{"formula": "clean Ir(111)", "case": "surface Ir atom (bonded to 9 Ir, and to Cl and Ti of the adsorbate; 0.1 Å above the adsorbate-free surface's top heavy atom) beside intact adsorbed TiCl4, coverage 0.98 per nm²", "xc": "r²SCAN ΔSCF on r²SCAN+rVV10 geometries", "remark": "its lab check passed, but had no case like this", "Ir 4f7/2 core-level binding energy (CLBE, Fermi-level reference, aligned to one measured peak) [eV]": 60.55, "ΔBE(Ir 4f7/2) vs. the substrate peak [eV]": -0.25, "initial-state contribution to the Ir 4f7/2 core-level shift relative to the substrate peak [eV]": -0.31, "final-state relaxation term in BE(Ir 4f7/2) − BE(substrate Ir 4f7/2) [eV]": 0.06}